Computed values

We ran PET-MAD-S 1.6 (machine-learned potential) on Sn2CdZnP2As2 [C2, no. 5] (uniaxial ε_[001] = +3%, ε_⊥ = 0) and found that its strain-induced change in total energy is 5.940 meV/atom and its uniaxial stress (tension positive) is 2.458 GPa.
We ran MS0 on SrRbCO3F [P-6m2, no. 187] (-1% biaxial strain parallel to (10-10)) and found that its strain-induced change in total energy is 1.355 meV/atom and its average in-plane stress (σ_xx + σ_yy)/2 (tensile > 0) is -1.027 GPa.
We ran PET-MAD-S 1.6+D3(BJ) (machine-learned potential) on ZnYPO [R-3m, no. 166] (under +4.5% shear between [1-100] and [11-20]) and found that its strain-induced change in total energy is 5.897 meV/atom and its shearing stress (τ) is 2.626 GPa.
When 27R-SiC [R3m] (+3% uniaxial strain along [1-100], other dimensions held) is calculated with SOGGA, the strain-induced change in total energy is 13.74 meV/atom and the uniaxial stress (tension positive) is 14.06 GPa.
When Sn6Si3Ge [R3m, no. 160] (under uniaxial strain of -1% in the [11-20] direction) is calculated with LDA, the strain-induced change in total energy is 0.652 meV/atom and the uniaxial stress (tension positive) is -0.860 GPa.
We ran PET-OMat-S (machine-learned potential) on Sn3Cd5Se8 [R-3m, no. 166] (+3% biaxial strain in (0001), no Poisson relaxation) and found that its strain-induced change in total energy is 16.43 meV/atom and its average in-plane stress (σ_xx + σ_yy)/2 (tensile > 0) is 3.254 GPa.
We ran SCAN+rVV10 on GeSi2 [P-3m1, no. 164] (+3% biaxial strain in (0001), no Poisson relaxation) and found that its strain-induced change in total energy is 24.57 meV/atom and its average in-plane stress (σ_xx + σ_yy)/2 (tensile > 0) is 6.120 GPa.
When CdGeAsSb [Cc, no. 9] (+2% biaxial strain parallel to (100)) is calculated with r²SCAN, the strain-induced change in total energy is 7.452 meV/atom and the average in-plane stress (σ_xx + σ_yy)/2 (tensile > 0) is 2.060 GPa.
When CaSr3O4 [Pm-3m, no. 221] (under uniaxial strain of -1% in the [001] direction) is calculated with GGA-PBEsol, the strain-induced change in total energy is 0.983 meV/atom and the uniaxial stress (tension positive) is -1.848 GPa.
When AlIrRuHf [F-43m, no. 216] (under uniaxial strain of -1% in the [111] direction) is calculated with LDA, the strain-induced change in total energy is 1.479 meV/atom and the uniaxial stress (tension positive) is -3.518 GPa.
When Al5InAs3P3 [P3m1, no. 156] (-3% biaxial strain parallel to (0001)) is calculated with r²SCAN, the strain-induced change in total energy is 23.30 meV/atom and the average in-plane stress (σ_xx + σ_yy)/2 (tensile > 0) is -5.752 GPa.
We ran LDA on GaAl2B2P5 [Cm, no. 8] (under uniaxial strain of +4.5% in the [010] direction) and found that its strain-induced change in total energy is 17.06 meV/atom and its uniaxial stress (tension positive) is 7.302 GPa.
When YFrSe2 [R-3m, no. 166] (under uniaxial strain of +1.6% in the [11-20] direction) is calculated with r²SCAN, the strain-induced change in total energy is 1.442 meV/atom and the uniaxial stress (tension positive) is 0.857 GPa.
We ran GFN1-xTB (tight binding) on B5P3AsSb [R3m, no. 160] (under +3.6% shear between [1-100] and [0001]) and found that its strain-induced change in total energy is 5.311 meV/atom and its shearing stress (τ) is 3.573 GPa.
We ran GGA-PBEsol on InB3N4 [Cm, no. 8] (+1% biaxial strain in (001), no Poisson relaxation) and found that its strain-induced change in total energy is 3.521 meV/atom and its average in-plane stress (σ_xx + σ_yy)/2 (tensile > 0) is 6.915 GPa.
We ran GGA-PBEsol on AlBP2 [R3m, no. 160] (under uniaxial strain of -1% in the [0001] direction) and found that its strain-induced change in total energy is 1.301 meV/atom and its uniaxial stress (tension positive) is -2.621 GPa.
When AlInHg2I4 [P1, no. 1] (+2.25% biaxial strain parallel to (001)) is calculated with r²SCAN, the strain-induced change in total energy is 2.355 meV/atom and the average in-plane stress (σ_xx + σ_yy)/2 (tensile > 0) is 0.400 GPa.
We ran rVV10 on GeZr2S3Se3 [P3m1, no. 156] (-0.75% biaxial strain parallel to (10-10)) and found that its strain-induced change in total energy is 0.593 meV/atom and its average in-plane stress (σ_xx + σ_yy)/2 (tensile > 0) is -0.584 GPa.
When ZnCu2SiS4 [Pmn21, no. 31] (+0.75% biaxial strain parallel to (001)) is calculated with r²SCAN, the strain-induced change in total energy is 1.073 meV/atom and the average in-plane stress (σ_xx + σ_yy)/2 (tensile > 0) is 1.268 GPa.
We ran HSE06 on Al3In4As2Sb5 [R3m, no. 160] (under uniaxial strain of +1% in the [0001] direction) and found that its strain-induced change in total energy is 0.873 meV/atom and its uniaxial stress (tension positive) is 0.918 GPa.
When NiAs-type SnPt [P63/mmc, no. 194] (+1.6% biaxial strain in (11-20), no Poisson relaxation) is calculated with PET-OMAD-S (machine-learned potential), the strain-induced change in total energy is 9.426 meV/atom and the average in-plane stress (σ_xx + σ_yy)/2 (tensile > 0) is 4.560 GPa.
We ran MACE-MPA-0+D3(BJ) (machine-learned potential) on In2Al5As6Sb [R3m] (-2.25% biaxial strain in the (0001) plane, other dimensions held) and found that its strain-induced change in total energy is 14.00 meV/atom and its average in-plane stress (σ_xx + σ_yy)/2 (tensile > 0) is -4.223 GPa.
When Ba4PbO5 [I4] (+1% biaxial strain in the (001) plane) is calculated with r²SCAN, the strain-induced change in total energy is 1.687 meV/atom and the average in-plane stress (σ_xx + σ_yy)/2 (tensile > 0) is 1.287 GPa.
We ran BEEF-vdW on Zn2Rh3Sb [P-3m1, no. 164] (under uniaxial strain of +3% in the [11-20] direction) (remark: doubtful) and found that its strain-induced change in total energy is 5.790 meV/atom.
When Pb2Sn2HgS5 [Cm] (+1.5% biaxial strain in the (010) plane, other dimensions held) is calculated with r²SCAN+rVV10, the strain-induced change in total energy is 3.988 meV/atom and the average in-plane stress (σ_xx + σ_yy)/2 (tensile > 0) is 1.609 GPa.
When Cd3Mg2S4Se [R3m, no. 160] (+1.5% biaxial strain in (10-10), no Poisson relaxation) is calculated with GGA-PBEsol, the strain-induced change in total energy is 4.284 meV/atom and the average in-plane stress (σ_xx + σ_yy)/2 (tensile > 0) is 1.814 GPa.
We ran PBEsol+D3(BJ) on Mg5SSeTe3 [R3m] (+1.6% uniaxial strain along [0001]) and found that its strain-induced change in total energy is 1.206 meV/atom and its uniaxial stress (tension positive) is 0.868 GPa.
When cubic SnCa2 (uniaxial ε_[001] = +2%, ε_⊥ = 0) is calculated with PET-OMat-S+D3(BJ) (machine-learned potential), the strain-induced change in total energy is 2.774 meV/atom and the uniaxial stress (tension positive) is 1.274 GPa.
We ran GGA-PBEsol on tetragonal ZnP2 (+3% biaxial strain in (001), no Poisson relaxation) and found that its strain-induced change in total energy is 18.28 meV/atom and its average in-plane stress (σ_xx + σ_yy)/2 (tensile > 0) is 4.740 GPa.
When B3 ZnO (uniaxial ε_[001] = +4.5%, ε_⊥ = 0) is calculated with PBEsol+D3, the strain-induced change in total energy is 11.50 meV/atom and the uniaxial stress (tension positive) is 7.186 GPa.
We ran MS2 on AlCdSbSe [R3m, no. 160] (-3% biaxial strain parallel to (0001)) and found that its strain-induced change in total energy is 17.77 meV/atom and its average in-plane stress (σ_xx + σ_yy)/2 (tensile > 0) is -3.376 GPa.
We ran MACE-MPA-0 (machine-learned potential) on δ-Ni2Al3 (under uniaxial strain of -3% in the [11-20] direction) and found that its strain-induced change in total energy is 8.214 meV/atom and its uniaxial stress (tension positive) is -6.213 GPa.